Simulation summary

With DFT-r2SCAN, we obtain for the neutral V_Ga defect in CdGa₂O₄ spinel (28-atom host supercell) an average displacement of first-nearest-neighbor atoms away from the defect site of 0.234 angstrom and a largest displacement of a host atom of 0.281 angstrom.